When a thin (100)-oriented layer of GaAl2As3 (approx. thickness: 8 Å, orientation: {110} (parent cubic basis), substitution: Sb for outermost As) is calculated with revPBE, the ionization energy is 4.56 eV.

We ran PBE0@PBE on the (001) surface of rock-salt AgCl in Fm-3m (16.3 Å film) and found that its ionization energy is 6.88 eV. In the lab, AgCl (Fm-3m) shows an ionisation energy of 7.55 eV (UPS).